Calculated properties

amorphous gallium zinc oxide with an atomic Ga:Zn ratio of 1:2, O atom (bonded to 1 Ga and 3 Zn; 3.94 Å from the defect) at interstitial H (charge -1; as a hydroxyl; nearest metals Ga at 2.3 Å, Ga at 2.5 Å, Ga at 2.5 Å, Zn at 3.0 Å and Zn at 3.5 Å)
functional: LAK on r²SCAN geometries
remark: such values missed their lab check; a learned potential made the glass; metals trap two of the electrons, and in HSE06 such forms are almost never as stable as charge +1
quadrupole coupling C_Q of ¹⁷O: -2.61 MHz

amorphous In-Ga-Zn oxide (In:Ga:Zn = 2:1:3), O atom (bonded to 1 In and 2 Zn at 1.87 to 2.10 Å), defect-free, quenched sample 4
functional: HSE06 on r²SCAN geometries
remark: such values missed their lab check; a learned potential made the glass
quadrupole coupling C_Q of ¹⁷O: 4.27 MHz